| compound | space group | system | method | result |
|---|---|---|---|---|
| In2AsP | I-42d | temperature: 600, carriers: holes, doping: 19 | r2SCAN | AMSET p-type PF_best/PF_worst at 600 K and the optimal doping for the best axis 1.0; peak p-type ZT at 600 K with an assumed lattice thermal conductivity 0.94; hole deformation potential 1.7 eV; ε_∞ (AMSET input) 11.0 |
| Zn2SnO4 | P4122 | temperature: 600, carriers: holes, doping: 19 | r2SCAN | AMSET p-type PF_best/PF_worst at 600 K and the optimal doping for the best axis 1.4; peak p-type ZT at 600 K with an assumed lattice thermal conductivity 0.30; hole deformation potential 1.8 eV; ε_∞ (AMSET input) 4.1 |
| CuAlSeS | I212121 | temperature: 600, carriers: holes, doping: 19 | r2SCAN | AMSET p-type PF_best/PF_worst at 600 K and the optimal doping for the best axis 1.5; peak p-type ZT at 600 K with an assumed lattice thermal conductivity 0.52; hole deformation potential 0.6 eV; ε_∞ (AMSET input) 6.5; ε_static as supplied to AMSET 8.4; effective POP energy 46 meV |
| Cu2CdSiSe2S2 | C2 | temperature: 600, carriers: holes, doping: 19 | r2SCAN | AMSET p-type PF_best/PF_worst at 600 K and the optimal doping for the best axis 1.4; peak p-type ZT at 600 K with an assumed lattice thermal conductivity 0.73; hole deformation potential 1.2 eV; ε_∞ (AMSET input) 7.6; ε_static as supplied to AMSET 10.3; effective POP energy 25 meV |